Simulation summary

am-InGaZnO4, O atom (bonded to 2 In and 2 Zn; to 2 In and 1 Zn without the defect; 3.94 Å from the defect) at an O vacancy (charge +2; the missing O was bonded to 1 In, 1 Ga and 1 Zn; nearest metals Zn at 2.0 Å, Ga at 2.3 Å, In at 2.5 Å, Ga at 3.1 Å and Ga at 3.3 Å); HSE06 on r2SCAN geometries (remark: such values missed their lab check; a learned potential made the glass); oxygen-17 quadrupolar coupling C_Q: -2.33 MHz
gaseous GeH3(vinyl), name: vinylgermane; ωB97X-D3(BJ); Ge(center)–H(ligand) distance: 1.535 Å; Ge(center)–C(ligand) distance: 1.938 Å; smallest carbon–germanium–hydrogen angle: 108 degrees; largest C–Ge–H bond angle: 111 degrees; minimum H-Ge-H angle: 108 degrees; largest H–Ge–H bond angle: 110 degrees
T-phase (P42/nmc) Hf0.5Zr0.5O2 (110) film with 4 layers of metal ions and vacuum on both sides, hkl in the 3.6 × 3.6 × 5.2 Å cell setting, plane-by-plane Hf/Zr alternation, pristine surfaces, symmetry enforced; r2SCAN on r2SCAN+rVV10 geometries (remark: not checked against measurements; keeps its phase only while its symmetry is held); surface formation energy (mean of both faces): 2.1 J m⁻²; E − E(bulk monoclinic P21/c): 988.1 meV per cation; magnitude of the vacuum-level offset between the two faces: 0.00 eV
α-Al2O3, Si atom occupying an Al lattice site paired with the Al vacancy, charge -2, atom: O with 3 Al at 1.76 to 1.84 Å, 2.1 Å from the defect; DFT-r2SCAN; QTAIM atomic charge of O in the ground state: -1.64 e; O Bader charge variation ΔQ with respect to the perfect lattice: 0.03 e
clean (110) surface of molybdenum, reaction Mo(cht)(CO)3 → Mo(cht)(CO)2* + CO* (Mo(cht)(CO)3 = tricarbonyl(cycloheptatriene)molybdenum) at a full inhibitor layer of pyridine (bound by pyridine → C5H4N* + ½ H2; 4.6 per nm²), less one molecule per cell,, lateral cell area: 1.54 nm²; rev-vdW-DF2//r2SCAN+rVV10 (remark: not checked against measurements; a spectator ligand has slipped on or left its metal; the inhibitors move aside, over an unknown barrier); reaction energy with the products still adsorbed, referenced to the separated reactants: -1.45 eV
beta-Ga2O3, O self-interstitial paired with an O self-interstitial, charge -1, spin 1/2, about Ci symmetry, nucleus: Ga with 6 O at 1.94 to 2.11 Å, 4.26 Å from the atom with the most spin, mean of 2 alike; PBEsol on HSE06 geometries (remark: this charge is never the stable one; the isotropic part lacks core polarization); Fermi contact term for ⁶⁹Ga: 11.4 MHz; ⁶⁹Ga anisotropic hyperfine parameter b (A∥ = a + 2b): 1.98 MHz
reaction Si2HCl5(g) → SiCl3SiHCl(g) + Cl(g), parent molecule: pentachlorodisilane; CCSD(T)//ωB97X-D3(BJ) (remark: not checked against measurements); bond dissociation energy (BDE) at 0 K: 4.59 eV
a Si dangling bond (backed by two Si and one O) near the interface of SiO2 on Si0.75Ge0.25(001) strained to Si, 0.7 Å into the Si0.75Ge0.25 from interface 2, total charge +1, reaction: among the atoms of Si-H + H on an anion, a step that breaks O-H and forms H-H; DFT-r2SCAN (remark: one path at one site in one model; the H2 is bound to the site; the same calculation in HSE06 missed its lab check); ΔE = E_final − E_initial: 0.08 eV
bixbyite In2O3 in Ia-3, no. 206, diffusion of the Be_In-V_In complex, path: the lowest for long-range travel, charge -4; DFT-r2SCAN (remark: the pair may not be bound; a rival form or path lies close; not checked against measurements); diffusion barrier at -1.5% volume change under isotropic (hydrostatic) strain: 2.002 eV; diffusion barrier at +1.5% volume change under isotropic (hydrostatic) strain: 1.974 eV; migration energy at -2% biaxial strain in the (001) plane for the most favorable orientation: 1.789 eV; migration energy at +2% biaxial strain in the (001) plane for the most favorable orientation: 1.839 eV; migration energy at -1% strain under uniaxial stress along [110], most favorable orientation: 2.004 eV; migration energy at +1% strain under uniaxial stress along [110], most favorable orientation: 1.961 eV
gaseous LaCl2(OiPr), name: dichloro(isopropoxo)lanthanum; ωB97M-V//ωB97X-D3(BJ); energy of the relaxed cation relative to the cation at the neutral geometry: -0.81 eV; anion energy change on optimisation from the neutral molecule's geometry: -0.07 eV
HfSiO4 in I41/amd, N on O's site, charge +2, spin 1/2, about C1 symmetry; r2SCAN on HSE06 geometries (remark: a lower, rearranged state exists); total hafnium spin population: -0.01 electrons; total nitrogen spin population: 0.78 electrons; total oxygen spin population: 0.22 electrons; total silicon spin population: 0.01 electrons
interstitial O in amorphous In-Ga-Zn oxide (In:Ga:Zn = 1:1:2), at a site where it rests at charge 0 as a peroxide ion, with O bonded to Ga at 1.94 Å, Zn at 1.98 Å, Zn at 2.24 Å, and O bonded to Zn at 2.09 Å, Zn at 2.22 Å, Fermi level at the conduction band minimum, against ½O2; DFT-HSE06 (remark: a learned potential made the glass; not checked against measurements, and a related check on crystals missed; a single hole may be bound too weakly; one site in one model); formation energy at charge -1: 0.17 eV
bare W(110), reaction [C5H4N]* + Hf(MeCp)2Me(OMe) → Me* + [C5H4N]Hf(MeCp)2(OMe)* (Hf(MeCp)2Me(OMe) = methoxo(methyl)bis(methylcyclopentadienyl)hafnium) at a full inhibitor layer of pyridine (bound by pyridine → C5H4N* + ½ H2; 4.7 per nm²), less one molecule per cell,, 1.48 nm² cell, gas at 10 Pa; transition-state theory on rev-vdW-DF2//r2SCAN+rVV10 (remark: not checked against measurements; from a constrained structure, not a true saddle; the product can fall back, so it assumes a further step that takes 1 s; the top may be a constrained point on the way into the layer; with estimated vibrations); log10 of the site-normalised net rate (s⁻¹) at 150 °C, parallel reactions not considered: -14.1; log10 of the site-normalised net rate (s⁻¹) at 250 °C, parallel reactions not considered: -14.7; log10 of the site-normalised net rate (s⁻¹) at 350 °C, parallel reactions not considered: -15.1
m-ZrO2, O self-interstitial paired with an O self-interstitial, charge +1, spin 1/2, about C1 symmetry, nucleus: O with 3 Zr at 2.06 to 2.14 Å and 1 O at 2.28 Å, 2.28 Å from the atom with the most spin; DFT-HSE06; principal component of A(¹⁷O) with the smallest absolute value: -5.08 MHz; ¹⁷O HFC principal value Aii (second largest in magnitude): -5.48 MHz; oxygen-17 hyperfine interaction tensor eigenvalue farthest from zero: -59.9 MHz; core-polarization contribution to the ¹⁷O isotropic hyperfine coupling constant: 15.4 MHz
gaseous Mo(OAc)2⁻, sextet, anion of: bis(acetato)molybdenum; ωB97M-V//ωB97X-D3(BJ) (remark: the doublet is spin-contaminated, so the true gap may differ much; a ground state's spin is unsure); ΔE_elec (doublet − sextet): 0.62 eV
gas-phase reaction Ti(OMe)4 + NH3 → Ti(NH2)(OMe)3 + MeOH; CCSD(T)//PBE0-D3(BJ) (remark: not checked against measurements); 298 K reaction enthalpy: 65.8 kJ mol⁻¹
the aqueous cleavage of the Si-H bond of Si(OSiH3)3-H (a cluster model of silicon's native oxide) by H2F3⁻, 3 further explicit waters, etchant at 1 mol/L, an alternative to the lowest path found, associative path; r2SCAN-D4/SMD//B3LYP-D4 (remark: this method missed its lab check); ΔG‡ at 25 °C (maximum rise in G from the reactants or any prior minimum): 60.4 kJ mol⁻¹
the reaction CF3CHO* → CF3CO* + H* on Rh(211); harmonic transition-state theory on optB88-vdW//rev-vdW-DF2 (remark: the same calculation in rev-vdW-DF2 missed its lab check on barriers); base-10 logarithm of the forward reaction rate constant in s⁻¹ at 200 °C: 10.4; base-10 logarithm of the forward reaction rate constant in s⁻¹ at 300 °C: 10.9; base-10 logarithm of the forward reaction rate constant in s⁻¹ at 400 °C: 11.2; log10 of the reverse rate constant in s⁻¹ at 300 °C, per site at unit coverages: 7.6; log10 of the probability of reaction per surface impingement from the gas at 300 °C: 0.0
aqueous cleavage of the Ge-O bond of Ge(OH)3-OH by H2O2 (keeping its O-O bond), plus 3 explicit H2O, etchant conc. 1 M, proceeding associatively; ωB97M-V/SMD//B3LYP-D4 (remark: this method missed its lab check); free energy of the pre-reaction complex with respect to the isolated reactants at 25 °C: 18.6 kJ mol⁻¹; ΔG_TS1 vs. isolated reactants (Ge–O bond making plus 2 H transfers, T = 25 °C): 66.6 kJ mol⁻¹; Gibbs energy change from the separated reactants to the first intermediate (adduct) at 25 °C: 55.5 kJ mol⁻¹; Gibbs free energy of the second intermediate (adduct) relative to the separated reactants at 25 °C: 36.9 kJ mol⁻¹; TS3 free energy vs. free reactants (Ge-O bond rupture, 25 °C): 45.1 kJ mol⁻¹; free energy of the product complex with respect to the isolated reactants at 25 °C: 31.9 kJ mol⁻¹
the reaction cyclo[C(CH2CH3)CH2CH2CH2CH]* → cyclo[C(CH2CH3)CH2CH2CHCH]* + H* on Ni/Si-terminated NiSi(111); optB88-vdW//rev-vdW-DF2 (remark: not checked against measurements); reaction energy with each species adsorbed separately: -0.61 eV
alpha-quartz SiO2 in P3221, Ge on Si's site next to a vacancy of O, charge -1, spin 1/2, about C1 symmetry, nucleus: Si with 3 O at 1.64 to 1.66 Å and 1 Ge at 2.62 Å, 2.62 Å from the atom with the most spin; r2SCAN on HSE06 geometries (remark: a lower, rearranged state exists; the isotropic part lacks core polarization); Fermi-contact hyperfine coupling a for silicon-29: -978 MHz; axial spin-dipolar term b of the ²⁹Si A-tensor (A∥ = a_iso + 2b): -33.7 MHz
freestanding (100)-oriented rutile TiO2 (P42/mnm) film 6 cation layers thick, adsorbate-free; HSE06 on r2SCAN+rVV10 geometries (remark: not checked against measurements; the k-mesh can miss a band edge); EA (bulk band edge, mean of both faces): 5.06 eV
gas-phase reaction TeHMe → Te + CH4; CCSD(T)//PBE0-D3(BJ) (remark: not checked against measurements; the products need a change of spin); single-step enthalpy barrier at 298 K: 167.7 kJ mol⁻¹
Si in Fd-3m, Te on Si's site at the 30° Shockley partial, Burgers vector 1/6⟨112⟩, line along ⟨110⟩, glide plane (111), core structure: glide set, with its core atoms paired along the line, one defect per 15.4 Å of line; DFT-r2SCAN; nearest-neighbor distance of Te in bulk, q = +2: 2.63 Å; net charge on the tellurium atom from Löwdin population analysis, for the bulk defect with total charge +2: 0.43 e